First-principles data

Ti2ZnGe3 (Amm2) by DFT (r2SCAN) -> avg. Bader charge (Ti) 1.27 e, avg. Bader charge (Zn) -0.05 e, avg. Bader charge (Ge) -0.83 e
PdPtS₄ (C2/m) by r²SCAN+rVV10 -> K_0 46 GPa
C3H7O2N (P-1) by r²SCAN+rVV10 -> electron effective mass m_n* (density of states) 5.8 mₑ, effective density of states at the conduction band edge at 300 K 3.5e+20 per cm³, E_CB2 − E_CB1 0.08 eV, hole effective mass 13 mₑ, m_h* (DOS) 11 mₑ, effective DOS N_v (T = 300 K) 8.8e+20 per cm³
Ca₄AsNTe (Cmcm) by r²SCAN with spin–orbit coupling -> valence-band split-off energy 0.21 eV, spin-orbit-induced spin splitting in the valence band 0.00 meV, k-linear spin-splitting coefficient of the valence band 0.00 eV Å, conduction-electron spin splitting 0.00 meV, CB spin-splitting coefficient α 0.00 eV Å
Ti2Rh2Au (P4/mbm) by DFT (r2SCAN) -> average Bader volume per Ti atom 9.6 Å³, average Bader volume per Rh atom 18.8 Å³, average Bader volume per Au atom 21.1 Å³
PbO (Aem2) by r²SCAN+rVV10 shifted to the HSE06 gap -> direct absorption edge (α = 1 μm⁻¹) 2.81 eV, calculated E_onset − E_g 0.25 eV, direct absorption edge (α = 10 μm⁻¹) 3.14 eV, α_direct at λ = 589 nm 0.00 per μm, ideal solar cell efficiency for a 0.5 μm thick absorber with direct absorption only 6.2 %
K3TcO5 (P3121) by DFT (r2SCAN) -> electron effective mass 4.60 mₑ
Sc₃AsSe₂ (C2/m) by DFT (r2SCAN) -> ε″ (interband, 0.5 eV) 32, ε″ (interband, 0.75 eV) 14, ε″ (interband, 1 eV) 5.0, ε″ (interband, 1.25 eV) 3.0, ε″ (interband, 1.5 eV) 2.4, ε″ (interband, 2 eV) 2.6